DFT results

| Crystal | Case | Theory | Remark | Ta solution energy with monoclinic TaON as source and monoclinic HfO₂ as sink [eV per Ta] | Vacuum-level step change ΔΔE_vac (doped minus undoped, dopant side minus opposite side) [eV] |
|---|---|---|---|---|---|
| a free-standing (-111) film of 6 cation layers cut from monoclinic (P21/c) Hf0.5Zr0.5O2 | Hf and Zr in alternate planes, bare, doped with 1 Ta for Hf and 1 N for O per 44 Å² cell, dopants in the outermost cation layer | LDA on r2SCAN+rVV10 geometries | not checked against measurements | 0.098 | -0.23 |